DFT results

Within r2SCAN, spinel Sc2MgSe4 is found to have a bulk modulus of 63 GPa.
Sn2AuBa2 (space group C2/m, no. 12) was studied in r2SCAN, where its bulk modulus equals 36 GPa.
Pt2Y3Si4 (space group C2/m, no. 12) was studied in r2SCAN, where its bulk modulus equals 117 GPa.
Hf2V3Ni (space group R-3m) was studied in r2SCAN, where its bulk modulus equals 168 GPa.
Within r2SCAN+rVV10, C12H12NO2P (space group P2_1, no. 4) is found to have a bulk modulus of 12 GPa.
ordered Hg0.5Zn0.5S (space group Cm, no. 8) was studied in r2SCAN, where its bulk modulus equals 68 GPa.
Within r2SCAN, InPd2RhSc4 (space group R-3m, no. 166) is found to have a bulk modulus of 111 GPa.
Sn2In3RhCa3 (space group P-62m, no. 189) was studied in r2SCAN, where its bulk modulus equals 57 GPa.
AuSc3C2 (space group P6_3/mmc, no. 194) was studied in r2SCAN, where its bulk modulus equals 113 GPa.
TaZr5 (space group Cm, no. 8) was studied in r2SCAN, where its bulk modulus equals 101 GPa.
Al2Ca3O6 (space group I4/mmm, no. 139) was studied in r2SCAN, where its bulk modulus equals 150 GPa.
Within r2SCAN, Y4ScCu5 (space group P4/mmm) is found to have a bulk modulus of 78 GPa.